r²SCAN+rVV10 with PBEsol's Born charges and ε∞ predicts that perovskite-type NaTaO<sub>3</sub> ((110) film at +2% biaxial strain, space group Pna21, pseudocubic axes a ≤ b, single domain at 0 K and fixed strain) (remark: this method missed its lab check; functionals disagree on how polar it is; the cell is polar, so this may be a frozen ferroelectric's response; the soft mode is very sensitive to the pseudopotentials) has an effective dielectric constant perpendicular to the film plane over a ±1 MV/cm field range of 89.1, an out-of-plane polarization change ΔP<sub>⊥</sub> under an applied field of 1 MV/cm of 7.80 μC/cm2 and a dielectric energy storage density under a field of 1 MV/cm perpendicular to the film of 3.79 J/cm³. DFT-PBEsol predicts that perovskite-type SrZrO<sub>3</sub> in which hafnium replaces 6 of the zirconium atoms in 8 formula units (single SQS realization, relaxed to zero stress then held at constant strain, P21/m symmetry, a ≤ b ≤ c in the pseudocubic frame, monodomain state at 0 K) (remark: not checked against measurements) has an effective dielectric constant along the a axis over a ±1 MV/cm field range of 33.5, an electric-field-induced polarisation in the a direction at 1 MV/cm of 2.87 μC/cm2 and a stored energy density ∫E dP from 0 to 1 MV/cm along a of 1.44 J/cm³. r²SCAN+rVV10 with PBEsol's Born charges and ε∞ gives SrO in the rock-salt structure with Ba occupying 1 of the 16 Sr sites in the cell (stress-free, space group Im-3m, pseudocubic axes a ≤ b ≤ c, single domain at 0 K and fixed strain) (remark: not checked against measurements) a c-axis relative permittivity between −1 and +1 MV/cm of 18.5, an electric-field-induced polarisation in the c direction at 1 MV/cm of 1.55 μC/cm2 and an ESD at 1 MV/cm along c of 0.77 J/cm³. r²SCAN+rVV10 with PBEsol's Born charges and ε∞ predicts that the anatase polymorph of TiO<sub>2</sub> with 1 Sc and 1 P incorporated substitutionally at Ti sites for every 16 formula units (stress-free P1 cell, most stable atomic arrangement found, axes from the ideal anatase lattice (a ≤ b), evaluated for a single domain at 0 K with strain clamped) (remark: this method missed its lab check; the cell is polar, so this may be a frozen ferroelectric's response) has a dielectric constant along b between fields of ±1 MV/cm of 61.7, an induced polarization along b at 1 MV/cm (stiffer sense) of 5.31 μC/cm2, an ESD at 1 MV/cm along b (stiffer bias polarity) of 2.50 J/cm³, a b-axis polarization induced by a 1 MV/cm field of the softer polarity of 5.44 μC/cm2 and an energy-storage density W at E = 1 MV/cm (E ∥ b, softer polarity) of 2.56 J/cm³. DFT-PBEsol gives an anatase cell of 16 TiO<sub>2</sub> units in which scandium replaces 1 of the titanium atoms and chlorine replaces 1 of the oxygen atoms (minimum-energy configuration found, unstressed, SG Pm, ideal anatase axes a ≤ b, single-domain, T = 0 K, clamped strain) (remark: the same calculation in r2SCAN+rVV10 missed its lab check; the cell is polar, so this may be a frozen ferroelectric's response) a dielectric constant along b between fields of ±1 MV/cm of 74.1, a field-induced polarization along b at 1 MV/cm of 6.47 μC/cm2 and an energy stored per unit volume in a 1 MV/cm field parallel to b of 3.14 J/cm³. r²SCAN+rVV10 with PBEsol's Born charges and ε∞ gives perovskite-type BaZrO<sub>3</sub> in which silicon replaces 1 of the zirconium atoms in 8 formula units (stress-free, space group Cm, pseudocubic axes a ≤ b ≤ c, single domain at 0 K and fixed strain) (remark: not checked against measurements; functionals disagree on how polar it is; seems to include a switch that may be irreversible; the cell is polar, so this may be a frozen ferroelectric's response; its symmetry isn't settled) a dielectric constant along b between fields of ±1 MV/cm of 95.4, an induced polarization along b at 1 MV/cm (stiffer sense) of 3.80 μC/cm2, an ESD at 1 MV/cm along b (stiffer bias polarity) of 1.86 J/cm³, a b-axis polarization induced by a 1 MV/cm field of the softer polarity of 12.93 μC/cm2 and an energy-storage density W at E = 1 MV/cm (E ∥ b, softer polarity) of 1.85 J/cm³. DFT (LDA) gives perovskite BaTiO3 with 1 La for Ba and 1 Li for Ba in 8 formula units (lowest arrangement found, stress-free, space group P4mm, pseudocubic axes a ≤ b ≤ c, single domain at 0 K and fixed strain) (remark: the same calculation in r2SCAN+rVV10 missed its lab check; the cell is polar, so this may be a frozen ferroelectric's response) a dielectric constant along b between fields of ±1 MV/cm of 176, a field-induced polarization along b at 1 MV/cm of 15.53 μC/cm2 and an energy stored per unit volume in a 1 MV/cm field parallel to b of 5.61 J/cm³. DFT (LDA) predicts that rutile TiO<sub>2</sub> with 1 Ti replaced by In and 1 interstitial lithium in a supercell of 16 formula units (lowest-energy configuration found, relaxed to zero stress, space group P1, ideal rutile axes with a ≤ b, single domain at 0 K and constant strain) (remark: the same calculation in r2SCAN+rVV10 missed its lab check; the rutile cell can't hold a distortion that may lower it; undoped rutile TiO2 comes out much too soft) has a c-axis relative permittivity between −1 and +1 MV/cm of 170, a polarization change ΔP from 0 to 1 MV/cm along the stiffer of the ±c directions of 13.96 μC/cm2, an electrostatic energy density stored under a c-axis field of 1 MV/cm in the stiffer sense of 6.74 J/cm³, an induced polarization at 1 MV/cm in the softer direction along the c axis of 16.00 μC/cm2 and a c-axis energy storage density (ESD) at 1 MV/cm for the softer polarity of 8.05 J/cm³. r²SCAN+rVV10 with PBEsol's Born charges and ε∞ predicts that In/Nb-substituted SrHfO<sub>3</sub> in the perovskite structure (1 Hf-site In and 1 Hf-site Nb per 8 f.u.) (lowest-energy arrangement found, stress-free, space group P-1, pseudocubic axes with a ≤ b ≤ c, single domain at 0 K, clamped strain) (remark: not checked against measurements) has an effective dielectric constant along the a axis over a ±1 MV/cm field range of 34.6, an electric-field-induced polarisation in the a direction at 1 MV/cm of 2.98 μC/cm2 and a stored energy density ∫E dP from 0 to 1 MV/cm along a of 1.48 J/cm³. DFT-PBEsol gives In-doped rutile TiO<sub>2</sub> with 2 In replacing Ti and 1 O vacancy per 24 formula units (lowest-energy configuration found, relaxed to zero stress, space group P1, ideal rutile axes with a ≤ b, single domain at 0 K and constant strain) (remark: the same calculation in r2SCAN+rVV10 missed its lab check; the rutile cell can't hold a distortion that may lower it; the cell is polar, so this may be a frozen ferroelectric's response; undoped rutile TiO2 comes out much too soft) a c-axis relative permittivity between −1 and +1 MV/cm of 251, a polarization change ΔP from 0 to 1 MV/cm along the stiffer of the ±c directions of 19.92 μC/cm2, an electrostatic energy density stored under a c-axis field of 1 MV/cm in the stiffer sense of 8.13 J/cm³, an induced polarization at 1 MV/cm in the softer direction along the c axis of 24.41 μC/cm2 and a c-axis energy storage density (ESD) at 1 MV/cm for the softer polarity of 9.31 J/cm³.